1. La₂Li₃O₆Y in C2/m: BLYP calculated smallest direct gap 3.613 eV
2. AlCoPtTi in F-43m: PET-OMat-S (machine-learned potential) longitudinal speed of sound in a polycrystal 5.210 km/s, transverse speed of sound in a polycrystal 2.643 km/s, elastic Debye temperature 364.7 K
3. BaI₆K₂Sn in R3, under an applied pressure of 1 GPa: r2SCAN volume 46.2 Å³ per atom
4. Cu₉GeZn₂ in P4/mmm: HSE06 bulk modulus 121 GPa